DFT results

We ran transition-state theory on r2SCAN+rVV10 on bis(ethylcyclopentadienyl)ruthenium adsorbed on a full inhibitor layer of butanal (bound by butanal → C4H7O* + ½ H2; 3.8 per nm²) on clean (0001) facet of Ru (10 Pa gas pressure, 1.57 nm² cell) (remark: not checked against measurements; with estimated vibrations) and found that its log10 θ$_{mol}$,eq (fractional, non-reactive) at 250 °C is -7.3. We ran r2SCAN on the Re$_{Ge}$ defect in zinc-blende GeSi (modeled as ordered, charge state q = -1) and found that its diagonal element of the isotropic on-site force-constant matrix of Re is 22.6 eV/Å². We ran HSE06 on r2SCAN geometries on an In atom (neighbours O at 2.19, 2.20, 2.22, 2.24 and 2.32 Å; nearest metal Zn at 3.05 Å; 1.97 Å from the defect) with the most spin in its sphere at an O vacancy (charge +1; the missing O was bonded to 2 In and 1 Ga; nearest metals In at 2.0 Å, Ga at 2.0 Å, In at 2.1 Å, Ga at 3.3 Å and Zn at 3.5 Å) in melt-quenched amorphous InGaZnO$_{4}$ (quench rate 3 K/ps) (remark: a learned potential made the glass; it may ionize in a larger cell; this form is never the stable one in HSE06) and found that its s-projected atomic spin population (PAW sphere) is 0.129 electrons, its p spin population ρ$_{p}$ inside the atom's PAW sphere is 0.059 electrons and its l = 2 spin population in the atom's PAW augmentation sphere is 0.006 electrons. When the gas-phase dissociative electron attachment e⁻ + Rh(allyl)(CO)3 → Rh(allyl)(CO)2⁻ + CO is calculated with PBE0-D3(BJ)//ωB97X-D3(BJ) (remark: not checked against measurements), the thermodynamic threshold (T = 0 K) is 0.05 eV. We ran r2SCAN+rVV10 on H$_{2}$S on clean In$_{0.5}$Ga$_{0.5}$As(110) (intact molecule, surface coverage 0.69 nm^-2) (remark: the alloy is an ordered stand-in) and found that its shortest bond length between an S atom of the adsorbate and an Ga atom of the surface is 2.54 Å and its largest change in sulfur-hydrogen bond length on adsorption is 0.036 Å. When the (C$_{O}$ + Mg$_{Hf}$) complex in monoclinic hafnium(IV) oxide [P2$_{1}$/c, monoclinic] (defect charge -2, O site with CN = 3, C1 point symmetry) is calculated with PBEsol at r2SCAN's lattice, the carbon–oxygen bond distance in the defect center is 1.551 Å. When the reaction Al(N(CH3)2)2(acac)* → Al(N(CH3)2)2* + acac* on Al-terminated RuAl(100) (acac: acetylacetonate) is calculated with optB88-vdW//rev-vdW-DF2 (remark: this method puts whole depositions too far uphill), the reaction energy with each species adsorbed separately is 1.01 eV. When P63mc ZnO containing 1.2×10²¹ cm⁻³ of Lu_Zn substitutional defects (2.78% of Zn sites) (neutral dopants in a periodic supercell, undoped r2SCAN lattice parameters, without SOC) is calculated with HSE06 on r2SCAN geometries (remark: not checked against measurements), the VBM energy of the doped crystal relative to the pristine VBM, after alignment at the host cores is -0.030 eV, the remaining spectral weight at the top of the valence band is 90 %, the Lu-projected weight of the valence-band edge is 0.1 %, the host-core-aligned shift of the conduction band minimum (CBM) with doping is -0.122 eV, the CBM spectral weight is 99 % and the CBM weight on Lu is 2.0 %. When the reaction Ru(tmm)(CO)3 → Ru(tmm)(CO)2* + CO (Ru(tmm)(CO)3 = tricarbonyl(trimethylenemethane)ruthenium) at a full inhibitor layer of butylphosphonic acid (bound by BuPO3H2 + OH* → PC4H10O3* + H2O; 3.4 per nm²), less one molecule per cell, on amorphous TiO2 with 4.1 OH per nm² (1.46 nm² cell) is calculated with r2SCAN+rVV10 (remark: not checked against measurements; one patch of a glass that a learned potential made; the reference layer relaxed to a lower form), the reaction energy before product desorption, relative to the separated reactants is 1.95 eV and the reaction energy between isolated reactants and isolated products is 2.08 eV. We ran HISS on the V$_{Ga}$ defect in monoclinic gallium sesquioxide (Ga site with 4 O ligands, mean bond length 1.84 Å, net spin moment 2 μB when the charge is +1 and 1 μB when it is 0) (remark: the same atoms are lower as another defect; one charge is never the lowest (negative U); such values missed their lab check) and found that its Franck–Condon relaxation energy in charge state +1 after a vertical transition from charge state 0 is 1.48 eV, its HR factor, q = +1, starting at the q = 0 geometry is 42, its ħω_eff, charge state q = +1, along the +1/0 configuration coordinate is 31 meV, its Franck–Condon relaxation energy in charge state 0 after a vertical transition from charge state +1 is 1.51 eV, its HR factor, q = 0, starting at the q = +1 geometry is 42 and its ħω_eff, charge state q = 0, along the +1/0 configuration coordinate is 32 meV. When an In atom (bonded to 4 O at 2.00 to 2.10 Å) in amorphous In-Ga-Zn oxide (In:Ga:Zn = 2:2:1) (defect-free, quenched sample 4) is calculated with LAK on r2SCAN geometries (remark: such values missed their lab check, which had only other elements; a learned potential made the glass), the nuclear quadrupole interaction constant C_Q(¹¹⁵In) is -327 MHz. When gaseous Ni(NH2NH)(tmeda)Cl (tmeda: tetramethylethylenediamine) is calculated with ωB97X-D3(BJ) (remark: a ground state's spin is unsure), the μ is 5.53 D. We ran transition-state theory on HSE06-D3(BJ)//r2SCAN+rVV10 on the reaction [CH3S]* + MoO2Cl2 → Cl* + [CH3S]MoO2Cl at a full inhibitor layer of methanethiol (bound by MeSH + OH* → CH3S* + H2O; 4.5 per nm²) on amorphous Al2O3 with 7.2 OH per nm² (1.11 nm² cell, gas at 10 Pa) (remark: not checked against measurements; one patch of a glass that a learned potential made; the slab has a lower form; with estimated vibrations) and found that its log10 of the first-order rate constant for desorption of the gaseous product in s⁻¹ at 400 °C is 12.8. We ran rev-vdW-DF2 on AlH(CH$_{3}$) adsorbed on the Al-terminated (001) face of θ-CuAl$_{2}$ after preadsorption of 6.8 CH$_{3}$ species per nm² (simulation cell of 1.46 nm² in the surface plane) (remark: the surface itself rearranges; the layer rearranges into a higher form than its reference, and a lower one may exist) and found that its closest Al(ads)–Cu(surf) contact is 2.51 Å, its shortest Al_ads–Al_surf distance is 2.62 Å, its closest H(ads)–Al(surf) contact is 1.75 Å, its intramolecular Al–C bond length of the adsorbed species is 1.97 Å, its intramolecular C–H bond length of the adsorbed species is 1.10 Å and its intramolecular Al–H bond length of the adsorbed species is 1.73 Å. When MoO2Cl2 adsorbed on a full inhibitor layer of trichloro(propyl)silane (bound by Si(nPr)Cl3 → SiC3H7* + 3 Cl*; 2.0 per nm²) on bare Mo(110) (1.54 nm² cell) is calculated with r2SCAN+rVV10 (remark: it binds more strongly between the inhibitors), the shortest distance from the molecule's Mo to an inhibitor's Cl is 3.69 Å, the precursor Mo height above the top non-hydrogen atom of the undisturbed layer is -0.4 Å and the Q$_{Bader}$(adsorbate) is -0.19 e. When the reaction PO$_{2}$F(g) + e⁻ → POF⁻(g) + O(g) is calculated with CCSD(T)//ωB97X-D3(BJ) (remark: not checked against measurements), the thermodynamic threshold (T = 0 K) is 3.98 eV.